DFT results

ZrWCS in P-6m2, neutral S vacancy (next to 6 W), 32-atom cell / GGA-PBEsol / density of states within about 0.4 eV of the Fermi level 0.382 states/eV per atom
CsBi2 in Fd-3m / GGA-PBE (remark: doubtful) / density of states within about 0.4 eV of the Fermi level 0.450 states/eV per atom
titanium monohydride (TiH) in No. 225 / rSCAN / density of states within about 0.4 eV of the Fermi level 0.763 states/eV per atom
VMo₃N₄ in No. 164, fluorine atom occupying a nitrogen lattice site (F_N) (next to 6 Mo), biaxial ε_∥ = -1% on (0001), 25% F / SCAN / density of states within about 0.4 eV of the Fermi level 0.450 states/eV per atom
Pt₂AgZn in No. 47, neutral platinum antisite on the zinc site (Pt_Zn), +1% biaxial strain in the (100) plane ({100} in the parent tetragonal cell), 32-atom supercell / r²SCAN / density of states within about 0.4 eV of the Fermi level 0.401 states/eV per atom
Sc₄Ir₇Si₆ in No. 229, zirconium atom occupying a scandium lattice site (Zr_Sc), substituted fraction x = 1/8 / r²SCAN / density of states within about 0.4 eV of the Fermi level 0.394 states/eV per atom
Ni₂Cu₃ in No. 166, platinum atom occupying a nickel lattice site (Pt_Ni), x_Pt = 25% / LDA / density of states within about 0.4 eV of the Fermi level 0.786 states/eV per atom
AgNiAl in No. 107, zinc atom occupying a nickel lattice site (Zn_Ni), substituted fraction x = 1/9 / GGA-PBE / density of states within about 0.4 eV of the Fermi level 0.383 states/eV per atom
AlFe₃Co₂Ni₂ in No. 107 / GGA-PBE / density of states within about 0.4 eV of the Fermi level 0.939 states/eV per atom / spin polarisation near the Fermi level -60.96 % / largest spin moment on one atom 2.773 μB
Ti₃Nb₃Al₂C₄ in No. 164, indium atom occupying an aluminum lattice site (In_Al), x_In = 25% / optB88-vdW / density of states within about 0.4 eV of the Fermi level 0.321 states/eV per atom
Hf₂SiAs₃ in No. 115, lead atom occupying an arsenic lattice site (Pb_As) (8-fold site), substituted fraction x = 1/12 / rev-vdW-DF2 / density of states within about 0.4 eV of the Fermi level 0.309 states/eV per atom
LaBiFe2O6 in R3 / vdW-DF-cx / density of states within about 0.4 eV of the Fermi level 0.441 states/eV per atom / spin polarisation near the Fermi level -89.16 % / largest spin moment on one atom 3.477 μB
Cu₆SeS₅ in No. 156 / vdW-DF-cx / density of states within about 0.4 eV of the Fermi level 0.342 states/eV per atom
Ba2TiNbO6 in P4/mmm, neutral H interstitial, 30-atom cell / r²SCAN / density of states within about 0.4 eV of the Fermi level 0.246 states/eV per atom
TaWS₂Se₂ in No. 187 / r²SCAN (remark: doubtful) / density of states within about 0.4 eV of the Fermi level 0.369 states/eV per atom
Sn₄Si₄C₅Ge₃ in No. 6, neutral tin vacancy (V_Sn) (site 1 of 4), 32-atom simulation cell / r²SCAN / density of states within about 0.4 eV of the Fermi level 0.173 states/eV per atom
Be3Ni in I4/mmm / r²SCAN / density of states within about 0.4 eV of the Fermi level 0.237 states/eV per atom
L12 Fe₃Ni / GGA-PBE / density of states within about 0.4 eV of the Fermi level 1.386 states/eV per atom / spin polarisation near the Fermi level 14.59 % / largest spin moment on one atom 1.840 μB
AgSe in No. 216, neutral silver vacancy (V_Ag), 32-atom simulation cell / r²SCAN / density of states within about 0.4 eV of the Fermi level 0.809 states/eV per atom
Hf2S2SeTe in P3m1 / r2SCAN+D3(BJ) / density of states within about 0.4 eV of the Fermi level 0.167 states/eV per atom
CaCuP in P63/mmc / LDA (remark: doubtful) / density of states within about 0.4 eV of the Fermi level 0.138 states/eV per atom
palladium silicide (Pd₂Si) in No. 139, biaxially strained by +1.5% in the (001) plane / GGA-PBEsol / density of states within about 0.4 eV of the Fermi level 0.417 states/eV per atom
Ta2W3C2N3 in P3m1 / GGA-PBEsol / density of states within about 0.4 eV of the Fermi level 0.175 states/eV per atom
Ti2CTe2 in I4/mmm / rVV10 / density of states within about 0.4 eV of the Fermi level 0.772 states/eV per atom
Ba3Sr in P63/mmc, neutral H interstitial, 24-atom cell / GGA-PBEsol / density of states within about 0.4 eV of the Fermi level 1.564 states/eV per atom
TiVSi4 in P2/c / revPBE / density of states within about 0.4 eV of the Fermi level 0.385 states/eV per atom
LiBi in P4/mmm, Zn substituting for Li, 12.5% Zn / vdW-DF-C09 (remark: doubtful: differences from other cells or methods may come from unequal k-meshes, smearings or other settings) / density of states within about 0.4 eV of the Fermi level 0.358 states/eV per atom
Cd4Se3Te in P4/mmm, Bi substituting for Te, 1 in 4 / GGA-PBEsol / density of states within about 0.4 eV of the Fermi level 0.306 states/eV per atom
BaGa₂H₂ in No. 164, silicon atom occupying a gallium lattice site (Si_Ga), substituted fraction x = 1/12 / GGA-PBEsol / density of states within about 0.4 eV of the Fermi level 0.112 states/eV per atom
SnGe in P3m1, neutral Sn vacancy (site 3 of 3), 24-atom cell / RPBE (remark: doubtful) / density of states within about 0.4 eV of the Fermi level 0.309 states/eV per atom
MoGeSi in Pmn21 / GGA-PBE / density of states within about 0.4 eV of the Fermi level 0.118 states/eV per atom
A15 Mo3Si in Pm-3n, W substituting for Mo, 16.7% W / GGA-PBEsol / density of states within about 0.4 eV of the Fermi level 0.444 states/eV per atom